Calculated properties

r2SCAN gives TiMo4 (space group I4/m, tetragonal) a lattice constant a of 7.048 Å, a lattice constant c of 3.142 Å, a density of 9.183 g/cm³ and a mean distance to the nearest neighbour of 2.719 Å.
SCAN predicts that Sc3IrZn2 (space group I4/mmm, tetragonal) (ordered, space group I4/mmm, 67% unlike pairs) (remark: doubtful: it includes the strain energy of another functional's geometry) has an energy relative to the P4/mmm order of -23.44 meV/atom.
PBEsol predicts that CdInBiTe (space group R3m, rhombohedral) (cell parameters taken from CdInSbTe) has a mean distance to the nearest neighbour of 2.815 Å and a mean distance from the Bi site to its 4 nearest neighbours of 2.827 Å.
PBEsol gives Hf3V5Zn2 (space group Amm2, orthorhombic) a net magnetic moment of 0.12 μB per atom.
r2SCAN predicts that orthorhombic CsPbBr3 (-0.8% uniaxial deformation along [010]) has a longest distance from Br to its first shell of neighbours of 3.239 Å and a mean transverse strain of 0.298 %.
HSE06+D3 predicts that CO2 (space group Pbcn, orthorhombic) (under 6 GPa) (remark: doubtful) has a hole mass (harmonic mean over directions) of 2.079 m_e.
MACE-MPA-0 (machine-learned potential) predicts that NpH2 (space group Fm-3m, cubic) (+0.8% (001) biaxial strain) (remark: not the ground state) has an energy relative to the unstrained cell of 0.210 meV/atom and a mean in-plane stress, positive in tension of 0.353 GPa.
PET-OMAD-S (machine-learned potential) predicts that ZrSc2Pt3Cd3 (space group Amm2, orthorhombic) has a bulk modulus of 119 GPa.
PBEsol gives MoCo3 (space group Pmmn, orthorhombic) a net magnetic moment of 0.30 μB per atom.
r2SCAN gives UAl2 (space group Fd-3m) (+0.8% uniaxial strain along [001]) a density of states within about 0.2 eV of the Fermi level of 1.437 states/eV per atom, a spin polarisation near the Fermi level of 59.58 % and a largest spin moment on one atom of 2.429 μB.
r2SCAN+D3(BJ) gives Hf2ZrSe4Te2 (space group Cm) (at 6 GPa) a longest distance from Te to its first shell of neighbours of 2.846 Å and a change in volume of -12.59 %.
PET-OMAD-S+D3(BJ) (machine-learned potential) predicts that CIn4Cl6O (space group R3m, rhombohedral) (under 1 GPa) has a volume of 23.9 Å³ per atom.
PBEsol gives IrCo6Ni5 (space group Cmmm) a formation energy of 0.02 eV per atom.
HSE06 predicts that LuCuBi2 (space group P4/nmm, tetragonal) has a formation energy of -0.43 eV per atom.
r2SCAN-L gives AsNO (space group I2_12_12_1, orthorhombic) (cell parameters taken from PNO) a mean electron effective mass of 0.41 electron masses.
r2SCAN gives CdSb2 (space group P-3m1, trigonal) a volume of 28.3 Å³ per atom.
r2SCAN gives TaNbCo4Mo2 (space group P-4m2, tetragonal) (+1.5% (001) biaxial strain) a strain normal to the (001) plane of -2.022 %.
MS-B86bl gives Ga3AlPSb3 (space group R3m, rhombohedral) a density of states within about 0.2 eV of the Fermi level of 0.035 states/eV per atom.
r2SCAN gives YHfGe (space group P4/nmm, tetragonal) (cell parameters taken from YTiGe) an elastic constant C33 of 245.7 GPa, an elastic constant C44 of 57.30 GPa, a Poisson's ratio (Hill average) of 0.301, a longitudinal speed of sound in a polycrystal of 4.745 km/s, a transverse speed of sound in a polycrystal of 2.530 km/s and an elastic Debye temperature of 305.1 K.
HSEsol gives La2AsN (space group Fd-3m, cubic) a theoretical band gap of 0.00 eV.
r2SCAN gives La4PdO7 (space group C2/m, monoclinic) (-3% uniaxial deformation along [100]) (remark: doubtful) a mean electron effective mass of 0.48 electron masses.
MS1 gives VGaGe (space group P3_112, trigonal) (cell parameters taken from VSiGe) a density of states within about 0.2 eV of the Fermi level of 0.521 states/eV per atom.
PBEsol predicts that Ti2Cd (space group P6_3/mmc, hexagonal) has a density of states within about 0.2 eV of the Fermi level of 1.380 states/eV per atom, a spin polarisation near the Fermi level of -24.23 %, a shear modulus (Hill average) of 42.19 GPa, a Young's modulus (Hill average) of 110.8 GPa, an elastic constant C11 of 178.4 GPa and an elastic constant C12 of 109.1 GPa.
r2SCAN gives BaScAgSe3 (space group P21/m) a lattice constant a of 8.343 Å, a lattice constant b of 4.154 Å, a lattice constant c of 9.474 Å, a density of 5.587 g/cm³, a mean distance to the nearest neighbour of 2.764 Å and a β of the conventional cell of 107.4 °.